First-principles data

Compound; Space group; System; Theory; Result
InAlN2; I-42d; (110) surface, 10.0 Å film; DFT-PBEsol; "mean NN distance 1.922 Å; film thickness (nucleus to nucleus) 8.662 Å; separation of the closest pair of atoms 1.799 Å"
CoNiSi; Pnma; (010) surface, 5.5 Å film; DFT-PBEsol; "mean NN distance 2.269 Å; film thickness (nucleus to nucleus) 3.788 Å; separation of the closest pair of atoms 2.238 Å"
YCBr; C2/m, no. 12; sheet, layer count 1; PBE+D3(BJ); "mean NN distance 2.174 Å; thickness t measured between outermost atomic centres 6.704 Å; unit cell dimension a 3.746 Å; cell length b 6.886 Å"
(010) GdY5 surface; Amm2, no. 38; film thickness 3.6 Å; DFT-PBEsol; "mean NN distance 3.375 Å; film thickness (nucleus to nucleus) 2.005 Å; separation of the closest pair of atoms 3.367 Å"
(010) monoclinic zirconium(IV) oxide surface; -; film thickness 7.8 Å; DFT (LDA); "mean NN distance 2.006 Å; film thickness (nucleus to nucleus) 6.788 Å; separation of the closest pair of atoms 1.912 Å"
(11-20) delafossite PdCoO2 surface; R-3m, no. 166; film thickness 7.0 Å; DFT-PBEsol; "mean NN distance 1.880 Å; film thickness (nucleus to nucleus) 5.592 Å; separation of the closest pair of atoms 1.826 Å"
(100) Te8Se surface; C2, no. 5; film thickness 14.8 Å; DFT-PBEsol; "mean NN distance 2.786 Å; film thickness (nucleus to nucleus) 13.12 Å; separation of the closest pair of atoms 2.585 Å"
(001) MgHf2O5 surface; Cmcm, no. 63; film thickness 10.4 Å; DFT-PBEsol; "mean NN distance 1.954 Å; film thickness (nucleus to nucleus) 9.293 Å; separation of the closest pair of atoms 1.832 Å"
(11-20) MgSnAs2 surface; R3m, no. 160; film thickness 8.7 Å; DFT-PBE; "mean NN distance 2.580 Å; film thickness (nucleus to nucleus) 7.432 Å; separation of the closest pair of atoms 2.513 Å"
(11-20) CuZnS2 surface; P3m1, no. 156; film thickness 3.7 Å; DFT-PBEsol; "mean NN distance 2.167 Å; film thickness (nucleus to nucleus) 2.637 Å; separation of the closest pair of atoms 2.131 Å"
(100) FeAlF5 surface; Immm, no. 71; film thickness 7.2 Å; DFT-PBEsol; "mean NN distance 1.804 Å; film thickness (nucleus to nucleus) 5.732 Å; separation of the closest pair of atoms 1.710 Å"
(10-10) TiMoN2 surface; P-3m1, no. 164; film thickness 7.4 Å; DFT-PBE; "mean NN distance 2.082 Å; film thickness (nucleus to nucleus) 6.188 Å; separation of the closest pair of atoms 1.989 Å"
(010) ordered AlAs0.75Sb0.25 surface; Cm, no. 8; film thickness 6.2 Å; DFT-r2SCAN; "mean NN distance 2.466 Å; film thickness (nucleus to nucleus) 4.870 Å; separation of the closest pair of atoms 2.411 Å"
(001) MoPt2-type VPt2 surface; -; film thickness 4.2 Å; DFT-PBE; "mean NN distance 2.738 Å; film thickness (nucleus to nucleus) 2.796 Å; separation of the closest pair of atoms 2.738 Å"
(100) TaMo surface; Cmmm, no. 65; film thickness 8.0 Å; DFT-PBEsol; "mean NN distance 2.654 Å; film thickness (nucleus to nucleus) 6.245 Å; separation of the closest pair of atoms 2.597 Å"
(100) CaAg2P2 surface; I4/mmm, no. 139; film thickness 6.3 Å; DFT-PBE; "mean NN distance 2.559 Å; film thickness (nucleus to nucleus) 4.436 Å; separation of the closest pair of atoms 2.142 Å"
2H-WS2; P63/mmc; sheet, 2 layers; r2SCAN+rVV10; "mean NN distance 2.408 Å; thickness t measured between outermost atomic centres 9.397 Å; average spacing between neighboring layers 6.270 Å"
(100) orthorhombic platinum monosilicide surface; -; film thickness 5.6 Å; DFT-PBEsol; "mean NN distance 2.377 Å; film thickness (nucleus to nucleus) 4.537 Å; separation of the closest pair of atoms 2.363 Å"
(010) bismuth selenide iodide surface; Pnma, no. 62; film thickness 4.2 Å; DFT-PBE; "mean NN distance 2.750 Å; film thickness (nucleus to nucleus) 3.010 Å; separation of the closest pair of atoms 2.653 Å"
(110) IrCo3 surface; Cmc21, no. 36; film thickness 4.4 Å; DFT-PBE; "mean NN distance 2.445 Å; film thickness (nucleus to nucleus) 3.044 Å; separation of the closest pair of atoms 2.435 Å"
(110) TiW6 surface; C2/m, no. 12; film thickness 8.6 Å; DFT-PBEsol; "mean NN distance 2.608 Å; film thickness (nucleus to nucleus) 7.686 Å; separation of the closest pair of atoms 2.506 Å"
HfNbCN; R3m; (11-20) surface, 6.4 Å film; DFT-PBE; "mean NN distance 2.120 Å; film thickness (nucleus to nucleus) 4.793 Å; separation of the closest pair of atoms 2.077 Å"
Bi2Sb4Se6Te3; C2/m, no. 12; sheet, 2 ML; PBE+D3(BJ); "mean NN distance 2.871 Å; thickness t measured between outermost atomic centres 16.93 Å; average spacing between neighboring layers 9.657 Å"
(311) indium metal surface; Fm-3m, no. 225; film thickness 9.7 Å; DFT (LDA); "mean NN distance 3.075 Å; film thickness (nucleus to nucleus) 8.012 Å; separation of the closest pair of atoms 3.069 Å"